Relaxed structures from a DFT study of the W adatom on Si-terminated C11b WSi2(112)

They can include metastable forms and reference structures, such as a clean host or a free molecule. Learned potentials proposed many of the starting structures, and made any amorphous part.

A slab (Si50W21), relaxed in r2SCAN with the first 30 atoms held:
71
Lattice="4.5145 -9.0832 0 9.029 4.5416 0 0 0 24" pbc="T T F"
Si 7.861 -6.812 6.5
Si 3.346 -2.271 6.5
Si 7.861 -2.271 6.5
Si 12.375 -2.271 6.5
Si 7.861 2.271 6.5
Si 6.716 -4.542 7.166
Si 11.231 -4.542 7.166
Si 2.202 0 7.166
Si 6.716 0 7.166
Si 11.231 0 7.166
W 5.602 -6.812 7.814
W 5.602 -2.271 7.814
W 10.117 -2.271 7.814
W 5.602 2.271 7.814
W 10.117 2.271 7.814
Si 4.489 -4.542 8.463
Si 9.003 -4.542 8.463
Si 13.518 -4.542 8.463
Si 4.489 0 8.463
Si 9.003 0 8.463
Si 7.859 -6.812 9.129
Si 3.344 -2.271 9.129
Si 7.859 -2.271 9.129
Si 12.373 -2.271 9.129
Si 7.859 2.271 9.129
W 6.745 -4.542 9.777
W 11.259 -4.542 9.777
W 2.23 0 9.777
W 6.745 0 9.777
W 11.259 0 9.777
Si 5.622 -6.815 10.449
Si 5.611 -2.273 10.433
Si 10.128 -2.272 10.438
Si 5.606 2.276 10.415
Si 10.124 2.269 10.433
Si 4.485 -4.554 11.109
Si 8.986 -4.53 11.085
Si 13.512 -4.525 11.099
Si 4.469 -0.008 11.079
Si 8.992 0 11.106
W 3.349 -2.276 11.73
W 7.864 -2.264 11.738
W 12.356 -2.259 11.733
W 7.875 -6.82 11.768
W 7.85 2.264 11.759
Si 6.718 0.024 12.344
Si 11.23 -0.007 12.345
Si 6.73 -4.542 12.385
Si 11.238 -4.55 12.359
Si 2.216 -0.006 12.378
Si 5.606 2.269 13.103
Si 5.625 -2.309 13.175
Si 10.145 -2.24 13.191
Si 10.149 2.28 13.197
Si 5.843 -6.811 13.393
W 8.977 -4.551 13.623
W 4.45 -4.527 13.645
W 13.504 -4.54 13.611
W 4.442 -0.01 13.64
W 8.945 0.004 13.663
Si 3.5 -6.749 14.308
Si 7.927 -2.376 14.34
Si 3.381 -2.217 14.336
Si 7.917 2.341 14.384
W 8.12 -6.868 14.786
Si 2.122 -4.236 14.778
Si 11.254 -4.103 14.819
Si 6.628 -0.442 14.761
Si 6.626 -4.929 14.903
Si 2.057 0.32 14.919
Si 10.317 -6.083 15.634

A slab (Si50W21), relaxed in r2SCAN with the first 30 atoms held:
71
Lattice="4.5145 -9.0832 0 9.029 4.5416 0 0 0 24" pbc="T T F"
Si 7.861 -6.812 6.5
Si 3.346 -2.271 6.5
Si 7.861 -2.271 6.5
Si 12.375 -2.271 6.5
Si 7.861 2.271 6.5
Si 6.716 -4.542 7.166
Si 11.231 -4.542 7.166
Si 2.202 0 7.166
Si 6.716 0 7.166
Si 11.231 0 7.166
W 5.602 -6.812 7.814
W 5.602 -2.271 7.814
W 10.117 -2.271 7.814
W 5.602 2.271 7.814
W 10.117 2.271 7.814
Si 4.489 -4.542 8.463
Si 9.003 -4.542 8.463
Si 13.518 -4.542 8.463
Si 4.489 0 8.463
Si 9.003 0 8.463
Si 7.859 -6.812 9.129
Si 3.344 -2.271 9.129
Si 7.859 -2.271 9.129
Si 12.373 -2.271 9.129
Si 7.859 2.271 9.129
W 6.745 -4.542 9.777
W 11.259 -4.542 9.777
W 2.23 0 9.777
W 6.745 0 9.777
W 11.259 0 9.777
Si 5.604 -6.814 10.423
Si 5.615 -2.271 10.434
Si 10.126 -2.266 10.433
Si 5.607 2.271 10.394
Si 10.134 2.271 10.432
Si 4.481 -4.544 11.099
Si 8.991 -4.531 11.098
Si 13.507 -4.546 11.102
Si 4.477 -0.008 11.098
Si 8.991 0.005 11.1
W 3.353 -2.284 11.735
W 7.859 -2.256 11.745
W 7.862 2.271 11.718
W 7.87 -6.813 11.777
W 12.376 -2.274 11.753
Si 11.236 0.003 12.347
Si 6.734 -4.536 12.35
Si 11.237 -4.535 12.372
Si 2.223 -0.002 12.352
Si 6.724 -0.007 12.376
Si 5.628 2.272 13.021
Si 5.632 -6.811 13.219
Si 1.136 -2.279 13.241
Si 5.644 -2.26 13.249
Si 10.16 -2.286 13.249
W 4.453 -4.539 13.646
W 8.977 -4.527 13.656
W 13.486 -4.539 13.655
W 4.458 -0.018 13.657
W 8.974 0.001 13.654
Si 3.384 -2.29 14.335
Si 7.883 -2.274 14.336
Si 12.411 -2.288 14.338
Si 7.89 2.268 14.315
Si 7.918 -6.819 14.459
Si 6.65 -4.516 14.808
Si 11.161 -0.176 14.821
Si 2.132 -0.134 14.813
Si 11.206 -4.669 14.931
Si 6.697 0.105 14.931
W 5.667 2.262 15.459

A slab (Si50W21), relaxed in r2SCAN with the first 30 atoms held:
71
Lattice="4.5145 -9.0832 0 9.029 4.5416 0 0 0 24" pbc="T T F"
Si 7.861 -6.812 6.5
Si 3.346 -2.271 6.5
Si 7.861 -2.271 6.5
Si 12.375 -2.271 6.5
Si 7.861 2.271 6.5
Si 6.716 -4.542 7.166
Si 11.231 -4.542 7.166
Si 2.202 0 7.166
Si 6.716 0 7.166
Si 11.231 0 7.166
W 5.602 -6.812 7.814
W 5.602 -2.271 7.814
W 10.117 -2.271 7.814
W 5.602 2.271 7.814
W 10.117 2.271 7.814
Si 4.489 -4.542 8.463
Si 9.003 -4.542 8.463
Si 13.518 -4.542 8.463
Si 4.489 0 8.463
Si 9.003 0 8.463
Si 7.859 -6.812 9.129
Si 3.344 -2.271 9.129
Si 7.859 -2.271 9.129
Si 12.373 -2.271 9.129
Si 7.859 2.271 9.129
W 6.745 -4.542 9.777
W 11.259 -4.542 9.777
W 2.23 0 9.777
W 6.745 0 9.777
W 11.259 0 9.777
Si 5.622 -6.815 10.449
Si 5.611 -2.273 10.433
Si 10.128 -2.272 10.438
Si 5.606 2.276 10.415
Si 10.124 2.269 10.434
Si 4.485 -4.554 11.109
Si 8.986 -4.53 11.085
Si 13.512 -4.525 11.099
Si 4.469 -0.008 11.079
Si 8.992 0 11.106
W 3.349 -2.276 11.73
W 7.864 -2.265 11.738
W 12.356 -2.259 11.734
W 7.875 -6.819 11.768
W 7.85 2.264 11.759
Si 6.718 0.023 12.344
Si 11.23 -0.008 12.345
Si 11.238 -4.55 12.359
Si 6.73 -4.543 12.385
Si 2.216 -0.006 12.378
Si 5.606 2.268 13.103
Si 5.626 -2.309 13.176
Si 10.145 -2.241 13.191
Si 10.148 2.28 13.197
Si 5.843 -6.811 13.393
W 8.976 -4.552 13.624
W 4.449 -4.527 13.645
W 13.504 -4.54 13.612
W 4.442 -0.01 13.639
W 8.945 0.004 13.664
Si 3.5 -6.749 14.308
Si 7.927 -2.376 14.339
Si 3.382 -2.217 14.336
Si 7.917 2.34 14.384
W 8.119 -6.867 14.786
Si 2.122 -4.235 14.778
Si 11.253 -4.103 14.819
Si 6.628 -0.44 14.761
Si 6.625 -4.929 14.904
Si 2.058 0.32 14.919
Si 10.317 -6.083 15.635

A slab (Si50W21), relaxed in r2SCAN with the first 30 atoms held:
71
Lattice="4.5145 -9.0832 0 9.029 4.5416 0 0 0 24" pbc="T T F"
Si 7.861 -6.812 6.5
Si 3.346 -2.271 6.5
Si 7.861 -2.271 6.5
Si 12.375 -2.271 6.5
Si 7.861 2.271 6.5
Si 6.716 -4.542 7.166
Si 11.231 -4.542 7.166
Si 2.202 0 7.166
Si 6.716 0 7.166
Si 11.231 0 7.166
W 5.602 -6.812 7.814
W 5.602 -2.271 7.814
W 10.117 -2.271 7.814
W 5.602 2.271 7.814
W 10.117 2.271 7.814
Si 4.489 -4.542 8.463
Si 9.003 -4.542 8.463
Si 13.518 -4.542 8.463
Si 4.489 0 8.463
Si 9.003 0 8.463
Si 7.859 -6.812 9.129
Si 3.344 -2.271 9.129
Si 7.859 -2.271 9.129
Si 12.373 -2.271 9.129
Si 7.859 2.271 9.129
W 6.745 -4.542 9.777
W 11.259 -4.542 9.777
W 2.23 0 9.777
W 6.745 0 9.777
W 11.259 0 9.777
Si 5.613 -6.818 10.423
Si 5.614 -2.272 10.421
Si 10.127 -2.272 10.423
Si 5.621 2.275 10.431
Si 10.134 2.275 10.442
Si 4.474 0.015 11.023
Si 13.503 -4.552 11.121
Si 4.485 -4.544 11.096
Si 8.994 -4.544 11.11
Si 8.996 0.001 11.075
W 7.865 -6.803 11.738
W 12.386 -2.28 11.742
W 3.368 -2.261 11.791
W 7.865 -2.276 11.76
W 7.861 2.271 11.773
Si 6.728 -4.545 12.336
Si 11.245 0.012 12.34
Si 11.24 -4.551 12.351
Si 2.178 -0.021 12.397
Si 6.755 -0.01 12.357
Si 5.613 -6.833 13.144
Si 5.646 -2.267 13.194
Si 10.152 -2.273 13.192
Si 5.646 2.284 13.249
Si 1.131 -2.274 13.294
W 4.438 0.035 13.549
W 4.481 -4.574 13.642
W 8.982 -0.02 13.601
W 13.461 -4.562 13.692
W 8.941 -4.524 13.679
Si 3.391 -6.809 14.329
Si 7.87 -6.801 14.301
Si 7.809 -2.127 14.407
Si 7.871 2.158 14.436
Si 3.368 -2.426 14.453
Si 6.662 -4.487 14.802
Si 11.172 -4.414 14.808
Si 11.158 -0.165 14.805
W 6.453 0.026 14.981
Si 2.184 0.283 15.011
Si 4.134 -0.818 15.984

A slab (Si50W21), relaxed in r2SCAN with the first 30 atoms held:
71
Lattice="4.5145 -9.0832 0 9.029 4.5416 0 0 0 24" pbc="T T F"
Si 7.861 -6.812 6.5
Si 3.346 -2.271 6.5
Si 7.861 -2.271 6.5
Si 12.375 -2.271 6.5
Si 7.861 2.271 6.5
Si 6.716 -4.542 7.166
Si 11.231 -4.542 7.166
Si 2.202 0 7.166
Si 6.716 0 7.166
Si 11.231 0 7.166
W 5.602 -6.812 7.814
W 5.602 -2.271 7.814
W 10.117 -2.271 7.814
W 5.602 2.271 7.814
W 10.117 2.271 7.814
Si 4.489 -4.542 8.463
Si 9.003 -4.542 8.463
Si 13.518 -4.542 8.463
Si 4.489 0 8.463
Si 9.003 0 8.463
Si 7.859 -6.812 9.129
Si 3.344 -2.271 9.129
Si 7.859 -2.271 9.129
Si 12.373 -2.271 9.129
Si 7.859 2.271 9.129
W 6.745 -4.542 9.777
W 11.259 -4.542 9.777
W 2.23 0 9.777
W 6.745 0 9.777
W 11.259 0 9.777
Si 5.617 -6.809 10.427
Si 5.604 -2.261 10.38
Si 10.134 -2.268 10.415
Si 5.611 2.273 10.416
Si 10.124 2.269 10.413
Si 4.476 -4.55 11.083
Si 8.995 -4.548 11.06
Si 13.512 -4.549 11.096
Si 4.475 0.02 11.076
Si 8.988 -0.002 11.11
W 7.871 -2.271 11.749
W 7.876 2.259 11.748
W 7.87 -6.809 11.77
W 3.35 -2.276 11.776
W 12.399 -2.266 11.761
Si 6.724 -4.51 12.321
Si 11.263 -4.534 12.339
Si 2.192 0.012 12.355
Si 6.728 0.014 12.37
Si 11.224 -0.001 12.359
Si 5.609 -2.233 13.006
Si 10.158 -2.295 13.161
Si 5.656 2.247 13.156
Si 10.128 2.231 13.182
Si 5.653 -6.851 13.263
W 13.48 -4.562 13.649
W 4.467 -4.511 13.647
W 8.971 -4.543 13.591
W 4.428 0.012 13.602
W 8.913 -0.051 13.705
Si 12.427 -2.334 14.345
Si 7.905 -2.407 14.368
Si 3.405 -2.304 14.409
Si 7.934 2.213 14.362
Si 8.041 -6.954 14.507
W 6.726 -4.926 14.824
Si 11.139 -4.915 14.806
Si 2.117 -0.337 14.815
Si 11.143 -0.334 14.833
Si 6.517 -0.435 14.926
Si 5.688 -2.787 15.598

A slab (Si50W21), relaxed in r2SCAN with the first 30 atoms held:
71
Lattice="4.5145 -9.0832 0 9.029 4.5416 0 0 0 24" pbc="T T F"
Si 7.861 -6.812 6.5
Si 3.346 -2.271 6.5
Si 7.861 -2.271 6.5
Si 12.375 -2.271 6.5
Si 7.861 2.271 6.5
Si 6.716 -4.542 7.166
Si 11.231 -4.542 7.166
Si 2.202 0 7.166
Si 6.716 0 7.166
Si 11.231 0 7.166
W 5.602 -6.812 7.814
W 5.602 -2.271 7.814
W 10.117 -2.271 7.814
W 5.602 2.271 7.814
W 10.117 2.271 7.814
Si 4.489 -4.542 8.463
Si 9.003 -4.542 8.463
Si 13.518 -4.542 8.463
Si 4.489 0 8.463
Si 9.003 0 8.463
Si 7.859 -6.812 9.129
Si 3.344 -2.271 9.129
Si 7.859 -2.271 9.129
Si 12.373 -2.271 9.129
Si 7.859 2.271 9.129
W 6.745 -4.542 9.777
W 11.259 -4.542 9.777
W 2.23 0 9.777
W 6.745 0 9.777
W 11.259 0 9.777
Si 5.59 -6.807 10.404
Si 5.612 -2.275 10.404
Si 10.14 -2.264 10.429
Si 5.61 2.274 10.37
Si 10.116 2.277 10.389
Si 4.482 -0.002 11.045
Si 4.479 -4.554 11.101
Si 13.504 -4.553 11.103
Si 8.996 -4.528 11.092
Si 8.999 -0.001 11.096
W 7.864 -6.813 11.723
W 3.367 -2.278 11.803
W 7.88 -2.266 11.759
W 12.386 -2.278 11.754
W 7.871 2.281 11.751
Si 6.739 -0.066 12.344
Si 2.195 0.028 12.322
Si 6.721 -4.547 12.356
Si 11.252 -4.489 12.366
Si 11.252 0.006 12.392
Si 5.529 2.355 12.906
Si 10.111 2.222 13.01
Si 5.641 -2.323 13.083
Si 5.663 -6.848 13.216
Si 10.161 -2.329 13.245
W 4.455 -4.593 13.645
W 4.456 -0.011 13.55
W 8.937 -4.532 13.652
W 8.96 -0.003 13.662
W 9 4.527 13.681
Si 7.946 -6.918 14.346
Si 3.494 -6.912 14.395
Si 7.893 -2.244 14.406
W 6.645 1.045 14.583
Si 11.162 -5.385 14.664
Si 3.724 -2.345 14.727
Si 2.194 -0.558 14.682
Si 6.648 -4.928 14.794
Si 11.117 -0.539 14.824
Si 8.667 2.346 14.989
Si 5.835 -1.302 15.432

A slab (Si50W21), relaxed in r2SCAN with the first 30 atoms held:
71
Lattice="4.5145 -9.0832 0 9.029 4.5416 0 0 0 24" pbc="T T F"
Si 7.861 -6.812 6.5
Si 3.346 -2.271 6.5
Si 7.861 -2.271 6.5
Si 12.375 -2.271 6.5
Si 7.861 2.271 6.5
Si 6.716 -4.542 7.166
Si 11.231 -4.542 7.166
Si 2.202 0 7.166
Si 6.716 0 7.166
Si 11.231 0 7.166
W 5.602 -6.812 7.814
W 5.602 -2.271 7.814
W 10.117 -2.271 7.814
W 5.602 2.271 7.814
W 10.117 2.271 7.814
Si 4.489 -4.542 8.463
Si 9.003 -4.542 8.463
Si 13.518 -4.542 8.463
Si 4.489 0 8.463
Si 9.003 0 8.463
Si 7.859 -6.812 9.129
Si 3.344 -2.271 9.129
Si 7.859 -2.271 9.129
Si 12.373 -2.271 9.129
Si 7.859 2.271 9.129
W 6.745 -4.542 9.777
W 11.259 -4.542 9.777
W 2.23 0 9.777
W 6.745 0 9.777
W 11.259 0 9.777
Si 5.618 -6.82 10.419
Si 5.608 -2.279 10.379
Si 10.13 -2.276 10.414
Si 5.616 2.272 10.431
Si 10.117 2.275 10.411
Si 4.484 -4.563 11.069
Si 8.988 -4.541 11.114
Si 13.503 -4.543 11.099
Si 4.479 0.013 11.079
Si 8.99 0.008 11.067
W 7.866 -2.27 11.745
W 12.383 -2.277 11.741
W 7.888 -6.813 11.77
W 3.357 -2.274 11.769
W 7.864 2.283 11.782
Si 6.723 -0.029 12.323
Si 11.246 -0.001 12.33
Si 6.728 -4.564 12.37
Si 11.226 -4.551 12.366
Si 2.204 -0.004 12.357
Si 5.608 -2.317 13.003
Si 5.634 -6.803 13.186
Si 1.123 -2.251 13.156
Si 10.166 -2.246 13.165
Si 5.641 2.323 13.274
W 4.446 -4.573 13.595
W 4.478 -0.036 13.636
W 8.972 0.009 13.605
W 8.909 -4.488 13.704
W 13.466 -4.525 13.655
Si 3.405 -6.756 14.338
Si 7.902 -6.779 14.355
Si 3.375 -2.264 14.414
Si 7.891 -2.14 14.355
Si 8.038 2.407 14.513
Si 11.121 -4.143 14.824
Si 11.195 0.149 14.801
Si 2.135 0.268 14.846
W 6.715 0.373 14.835
Si 6.539 -4.159 14.927
Si 5.665 -1.794 15.567

A slab (Si50W21), relaxed in r2SCAN with the first 30 atoms held:
71
Lattice="4.5145 -9.0832 0 9.029 4.5416 0 0 0 24" pbc="T T F"
Si 7.861 -6.812 6.5
Si 3.346 -2.271 6.5
Si 7.861 -2.271 6.5
Si 12.375 -2.271 6.5
Si 7.861 2.271 6.5
Si 6.716 -4.542 7.166
Si 11.231 -4.542 7.166
Si 2.202 0 7.166
Si 6.716 0 7.166
Si 11.231 0 7.166
W 5.602 -6.812 7.814
W 5.602 -2.271 7.814
W 10.117 -2.271 7.814
W 5.602 2.271 7.814
W 10.117 2.271 7.814
Si 4.489 -4.542 8.463
Si 9.003 -4.542 8.463
Si 13.518 -4.542 8.463
Si 4.489 0 8.463
Si 9.003 0 8.463
Si 7.859 -6.812 9.129
Si 3.344 -2.271 9.129
Si 7.859 -2.271 9.129
Si 12.373 -2.271 9.129
Si 7.859 2.271 9.129
W 6.745 -4.542 9.777
W 11.259 -4.542 9.777
W 2.23 0 9.777
W 6.745 0 9.777
W 11.259 0 9.777
Si 5.623 -6.817 10.447
Si 5.612 -2.269 10.431
Si 10.13 -2.275 10.439
Si 5.603 2.269 10.415
Si 10.125 2.27 10.434
Si 4.487 -4.552 11.105
Si 8.981 -4.537 11.084
Si 13.513 -4.532 11.118
Si 4.469 -0.009 11.084
Si 8.991 -0.002 11.088
W 3.349 -2.273 11.73
W 7.86 -2.275 11.745
W 12.37 -2.269 11.723
W 7.868 -6.809 11.774
W 7.847 2.268 11.756
Si 11.237 -4.565 12.346
Si 11.239 -0.007 12.338
Si 6.722 -4.544 12.388
Si 2.208 -0.009 12.386
Si 6.723 0.011 12.362
Si 5.604 2.263 13.099
Si 5.624 -2.279 13.177
Si 10.166 -2.235 13.177
Si 10.151 2.273 13.212
Si 5.818 -6.824 13.398
W 4.445 -4.517 13.642
W 4.455 0.007 13.625
W 8.982 -0.014 13.616
W 13.47 -4.568 13.656
W 8.958 -4.545 13.651
Si 3.457 -6.739 14.305
Si 7.956 -2.348 14.342
Si 3.388 -2.2 14.332
Si 7.914 2.217 14.379
W 8.105 -6.756 14.783
Si 2.12 -4.254 14.777
Si 11.171 -4.128 14.763
Si 6.717 -0.444 14.832
Si 6.55 -4.892 14.941
Si 2.116 0.354 14.889
Si 5.795 1.556 15.622

A slab (Si50W21), relaxed in r2SCAN with the first 30 atoms held:
71
Lattice="4.5145 -9.0832 0 9.029 4.5416 0 0 0 24" pbc="T T F"
Si 7.861 -6.812 6.5
Si 3.346 -2.271 6.5
Si 7.861 -2.271 6.5
Si 12.375 -2.271 6.5
Si 7.861 2.271 6.5
Si 6.716 -4.542 7.166
Si 11.231 -4.542 7.166
Si 2.202 0 7.166
Si 6.716 0 7.166
Si 11.231 0 7.166
W 5.602 -6.812 7.814
W 5.602 -2.271 7.814
W 10.117 -2.271 7.814
W 5.602 2.271 7.814
W 10.117 2.271 7.814
Si 4.489 -4.542 8.463
Si 9.003 -4.542 8.463
Si 13.518 -4.542 8.463
Si 4.489 0 8.463
Si 9.003 0 8.463
Si 7.859 -6.812 9.129
Si 3.344 -2.271 9.129
Si 7.859 -2.271 9.129
Si 12.373 -2.271 9.129
Si 7.859 2.271 9.129
W 6.745 -4.542 9.777
W 11.259 -4.542 9.777
W 2.23 0 9.777
W 6.745 0 9.777
W 11.259 0 9.777
Si 5.615 -6.816 10.439
Si 5.61 -2.271 10.433
Si 10.126 -2.269 10.431
Si 5.623 2.267 10.447
Si 10.118 2.269 10.415
Si 9.001 -4.552 11.105
Si 4.476 -4.543 11.088
Si 13.495 -4.537 11.084
Si 4.484 0.01 11.118
Si 8.984 -0.009 11.084
W 7.855 -6.811 11.724
W 7.863 -2.273 11.73
W 12.375 -2.275 11.745
W 3.332 -2.274 11.756
W 7.868 2.274 11.774
Si 6.724 -4.548 12.338
Si 2.208 -0.023 12.346
Si 11.236 -4.544 12.388
Si 6.722 -0.01 12.386
Si 11.238 0.012 12.363
Si 10.118 2.264 13.099
Si 5.652 -6.776 13.177
Si 5.636 -2.268 13.212
Si 10.138 -2.28 13.177
Si 5.818 2.26 13.398
W 4.467 -4.555 13.616
W 8.959 -4.517 13.642
W 8.969 0.007 13.625
W 13.472 -4.545 13.651
W 4.441 -0.027 13.656
Si 3.441 -6.889 14.342
Si 7.972 -6.739 14.306
Si 7.902 -2.2 14.332
Si 3.399 -2.325 14.379
Si 6.634 -4.253 14.777
Si 11.231 -0.445 14.832
Si 2.142 0.413 14.763
W 8.104 2.328 14.783
Si 11.063 -4.89 14.94
Si 6.629 0.356 14.89
Si 10.308 1.555 15.622

A slab (Si50W21), relaxed in r2SCAN with the first 30 atoms held:
71
Lattice="4.5145 -9.0832 0 9.029 4.5416 0 0 0 24" pbc="T T F"
Si 7.861 -6.812 6.5
Si 3.346 -2.271 6.5
Si 7.861 -2.271 6.5
Si 12.375 -2.271 6.5
Si 7.861 2.271 6.5
Si 6.716 -4.542 7.166
Si 11.231 -4.542 7.166
Si 2.202 0 7.166
Si 6.716 0 7.166
Si 11.231 0 7.166
W 5.602 -6.812 7.814
W 5.602 -2.271 7.814
W 10.117 -2.271 7.814
W 5.602 2.271 7.814
W 10.117 2.271 7.814
Si 4.489 -4.542 8.463
Si 9.003 -4.542 8.463
Si 13.518 -4.542 8.463
Si 4.489 0 8.463
Si 9.003 0 8.463
Si 7.859 -6.812 9.129
Si 3.344 -2.271 9.129
Si 7.859 -2.271 9.129
Si 12.373 -2.271 9.129
Si 7.859 2.271 9.129
W 6.745 -4.542 9.777
W 11.259 -4.542 9.777
W 2.23 0 9.777
W 6.745 0 9.777
W 11.259 0 9.777
Si 5.609 -6.806 10.431
Si 10.119 -2.277 10.43
Si 5.602 2.276 10.383
Si 10.132 2.275 10.416
Si 5.627 -2.275 10.453
Si 4.49 -4.538 11.095
Si 8.978 -4.536 11.1
Si 13.511 -4.542 11.095
Si 4.469 -0.007 11.082
Si 8.991 -0.004 11.08
W 3.348 -2.261 11.74
W 12.367 -2.282 11.741
W 7.862 2.27 11.693
W 7.868 -6.83 11.762
W 7.864 -2.246 11.75
Si 11.255 0.002 12.343
Si 11.23 -4.538 12.364
Si 2.22 0.017 12.411
Si 6.725 -0.014 12.381
Si 6.742 -4.525 12.519
Si 5.626 2.277 12.986
Si 10.118 2.25 13.105
Si 5.588 -6.799 13.216
Si 10.153 -2.273 13.232
Si 5.646 -2.259 13.288
W 4.394 -4.533 13.594
W 8.992 0.015 13.624
W 8.952 4.499 13.633
W 9.04 -4.537 13.65
W 4.467 0.071 13.683
Si 3.413 -2.284 14.321
Si 12.427 -2.31 14.327
Si 7.889 2.24 14.299
Si 7.727 -6.504 14.386
Si 7.877 -2.347 14.361
Si 11.168 -0.216 14.805
Si 11.238 -4.716 14.921
Si 2.057 -0.395 14.924
Si 6.848 0.108 14.983
W 5.55 2.167 15.428
Si 3.52 0.948 16.091

A slab (Si50W21), relaxed in r2SCAN with the first 30 atoms held:
71
Lattice="4.5145 -9.0832 0 9.029 4.5416 0 0 0 24" pbc="T T F"
Si 7.861 -6.812 6.5
Si 3.346 -2.271 6.5
Si 7.861 -2.271 6.5
Si 12.375 -2.271 6.5
Si 7.861 2.271 6.5
Si 6.716 -4.542 7.166
Si 11.231 -4.542 7.166
Si 2.202 0 7.166
Si 6.716 0 7.166
Si 11.231 0 7.166
W 5.602 -6.812 7.814
W 5.602 -2.271 7.814
W 10.117 -2.271 7.814
W 5.602 2.271 7.814
W 10.117 2.271 7.814
Si 4.489 -4.542 8.463
Si 9.003 -4.542 8.463
Si 13.518 -4.542 8.463
Si 4.489 0 8.463
Si 9.003 0 8.463
Si 7.859 -6.812 9.129
Si 3.344 -2.271 9.129
Si 7.859 -2.271 9.129
Si 12.373 -2.271 9.129
Si 7.859 2.271 9.129
W 6.745 -4.542 9.777
W 11.259 -4.542 9.777
W 2.23 0 9.777
W 6.745 0 9.777
W 11.259 0 9.777
Si 5.623 -6.819 10.438
Si 5.618 -2.274 10.424
Si 10.132 -2.269 10.43
Si 5.61 2.275 10.42
Si 10.127 2.274 10.425
Si 4.474 -0.013 11.024
Si 4.485 -4.545 11.098
Si 8.994 -4.537 11.116
Si 13.506 -4.534 11.122
Si 8.995 0.001 11.071
W 3.349 -2.28 11.729
W 12.389 -2.271 11.745
W 7.883 -6.826 11.794
W 7.864 -2.264 11.767
W 7.862 2.281 11.758
Si 6.723 -4.553 12.342
Si 11.247 0.019 12.334
Si 11.244 -4.54 12.351
Si 2.18 -0.007 12.396
Si 6.756 0.013 12.361
Si 5.646 -2.26 13.215
Si 10.153 -2.258 13.182
Si 5.647 2.283 13.214
Si 10.116 2.259 13.152
Si 5.667 -6.839 13.305
W 4.46 -4.535 13.645
W 4.441 -0.027 13.55
W 8.99 0.013 13.608
W 13.462 -4.559 13.69
W 8.956 -4.494 13.678
Si 3.395 -6.818 14.327
Si 3.376 -2.311 14.296
Si 7.891 -6.703 14.448
Si 7.826 -2.116 14.426
Si 7.853 2.164 14.413
Si 6.653 -4.454 14.8
Si 11.18 -4.458 14.805
Si 11.161 -0.233 14.798
Si 2.189 -0.344 15.011
W 6.455 0.083 14.992
Si 4.112 0.768 16.004

A slab (Si50W21), relaxed in r2SCAN with the first 30 atoms held:
71
Lattice="4.5145 -9.0832 0 9.029 4.5416 0 0 0 24" pbc="T T F"
Si 7.861 -6.812 6.5
Si 3.346 -2.271 6.5
Si 7.861 -2.271 6.5
Si 12.375 -2.271 6.5
Si 7.861 2.271 6.5
Si 6.716 -4.542 7.166
Si 11.231 -4.542 7.166
Si 2.202 0 7.166
Si 6.716 0 7.166
Si 11.231 0 7.166
W 5.602 -6.812 7.814
W 5.602 -2.271 7.814
W 10.117 -2.271 7.814
W 5.602 2.271 7.814
W 10.117 2.271 7.814
Si 4.489 -4.542 8.463
Si 9.003 -4.542 8.463
Si 13.518 -4.542 8.463
Si 4.489 0 8.463
Si 9.003 0 8.463
Si 7.859 -6.812 9.129
Si 3.344 -2.271 9.129
Si 7.859 -2.271 9.129
Si 12.373 -2.271 9.129
Si 7.859 2.271 9.129
W 6.745 -4.542 9.777
W 11.259 -4.542 9.777
W 2.23 0 9.777
W 6.745 0 9.777
W 11.259 0 9.777
Si 5.613 -6.813 10.426
Si 5.608 -2.27 10.397
Si 10.13 -2.271 10.424
Si 5.617 2.27 10.441
Si 10.12 2.268 10.423
Si 13.521 -4.55 11.104
Si 4.477 -4.543 11.088
Si 8.991 -4.542 11.093
Si 4.468 0.016 11.076
Si 8.985 -0.009 11.097
W 7.862 -2.285 11.725
W 12.387 -2.273 11.74
W 7.871 2.267 11.74
W 7.852 -6.802 11.751
W 3.35 -2.274 11.768
Si 11.24 -4.531 12.334
Si 11.214 -0.012 12.343
Si 6.733 -4.545 12.382
Si 2.228 -0.019 12.423
Si 6.726 0.01 12.431
Si 5.64 -2.207 13.011
Si 5.607 -6.805 13.146
Si 10.145 -2.309 13.232
Si 5.656 2.202 13.237
Si 10.086 2.27 13.195
W 8.981 -4.561 13.626
W 13.478 -4.536 13.643
W 4.438 -0.027 13.646
W 8.979 -0.041 13.631
W 4.482 -4.518 13.695
Si 3.406 -6.841 14.34
Si 7.914 -6.827 14.324
Si 3.212 -2.457 14.369
Si 7.832 -2.285 14.367
Si 7.923 2.142 14.392
Si 11.164 -4.891 14.753
Si 11.136 -0.237 14.804
Si 6.812 -4.557 14.975
Si 2.085 0.32 14.976
W 5.499 -2.562 15.396
Si 3.803 -0.871 16.034
